HgZn$_{2}$Te$_{3}$ (space group P1, #1), -1.2% [001] uniaxial strain | r2SCANh | computed smallest direct gap: 1.089 eV
C$_{6}$H$_{14}$O$_{5}$ (space group C2, #5), under 3 GPa | HISS | computed smallest direct gap: 8.750 eV | hole mass (harmonic mean over directions): 1.749 m_e
Ga$_{4}$AlNP$_{4}$ (space group R3m, #160) | HISS | computed smallest direct gap: 1.377 eV
C$_{7}$H$_{5}$NO$_{5}$ (space group P$\bar{1}$, #2) | DD-r2SCANH | computed smallest direct gap: 5.166 eV
Bi$_{2}$CuS$_{3}$F (space group P2$_{1}$/m, #11), -1% [010] uniaxial strain | r²SCAN (remark: doubtful: the gap is so narrow that the bands may be crossed or inverted) | computed smallest direct gap: 0.356 eV
Nb$_{2}$Ba$_{3}$O$_{8}$ (space group R$\bar{3}$m, #166), lattice parameters set to Sr$_{3}$Nb$_{2}$O$_{8}$ values | HSE | computed smallest direct gap: 6.427 eV | hole mass (harmonic mean over directions): 1.264 m_e
ZnAg$_{2}$SiSe$_{2}$Te$_{2}$ (space group C2, #5) | HSE | computed smallest direct gap: 1.218 eV
C$_{10}$H$_{4}$Bi$_{2}$S$_{2}$ (space group P2$_{1}$/c, #14) | HSE06+D3(BJ) (remark: doubtful) | computed smallest direct gap: 0.764 eV
Al3AsS3 (space group Cm) | sX-LDA | computed smallest direct gap: 1.878 eV | median energy of the optical transitions: 6.421 eV
BrI (space group Cmcm, #63), -2% equibiaxial strain in (001) | revPBE0 | computed smallest direct gap: 3.202 eV
Sn$_{5}$Ge$_{3}$O$_{8}$ (space group P4mm, #99), +1.5% equibiaxial strain in (001) | r²SCAN | computed smallest direct gap: 0.875 eV
Zn$_{2}$Cd$_{5}$Se$_{7}$ (space group R3m, #160), +0.5% equibiaxial strain in (0001) | HSE | computed smallest direct gap: 1.592 eV | energy relative to the unstrained cell: 0.232 meV/atom | mean in-plane stress, positive in tension: 0.460 GPa